With the study of a defect (r2SCAN, along one configuration coordinate), we obtain for Mg(Sc) in Sr2Sc2O5 (C2/m, No. 12) a defect's Huang-Rhys factor of 42.7 and a room-temperature width of the acceptor's emission band of 0.832 eV.
With the study of a defect (r2SCAN+rVV10, along one configuration coordinate), we obtain for P(S) in Ag2S3 (Fdd2, No. 43) a defect's Huang-Rhys factor of 6.0 and a room-temperature width of the acceptor's emission band of 0.24 eV.